Calculated properties

HSE06+D3 gives Ho(OH)2Br (space group P21/m) (remark: 4f moments left out) a net magnetic moment of 0.0 μB per atom.